Simulation summary

a-InGaZnO4 obtained at a quenching rate of 270 K ps⁻¹, Ga atom (bonded to 4 O at 1.82 to 1.89 Å) (the higher in coupling of 2 such), defect-free, quenched sample 8
functional: LAK on r²SCAN geometries
remark: such values missed their lab check; a learned potential made the glass
⁷¹Ga quadrupole coupling constant (C_Q): 20.2 MHz